HSEsol gives rhombohedral NbAl5 (space group R32) an elastic constant C33 of 295.1 GPa, an elastic constant C44 of 106.8 GPa, a Poisson's ratio (Hill) of 0.185, a longitudinal wave velocity of the polycrystalline aggregate of 7.789 km/s, an isotropic aggregate V_S of 4.844 km/s and a Debye temperature Θ_D from the average sound velocity of 631.8 K.